When Sc3VO4Cl4 (space group Fmm2, #42) is calculated with LDA, the net magnetization is 0.17 Bohr magnetons per atom. When intermetallic Mo2RhPt (space group Pmmm, #47) is calculated with PET-MAD-S 1.6 (machine-learned potential), the G_H is 129.0 GPa, the Hill Young's modulus E_H is 328.2 GPa, the Poisson's ratio (Hill) is 0.272, the longitudinal wave speed c_L in a polycrystal is 5.479 km/s, the S-wave velocity of the polycrystalline material is 3.064 km/s and the elastic Debye temperature θ_D is 413.6 K. We ran PBEsol on SrAgBr6 (strontium silver bromide) (space group P-1, #2) and found that its elastic Debye temperature θ_D is 116.7 K. When CaCo2Si2 (calcium cobalt silicide) (space group I4/mmm, #139) (ε_[110] = +3%, uniaxial) is calculated with PBEsol, the mean atomic volume is 14.7 Å³/atom.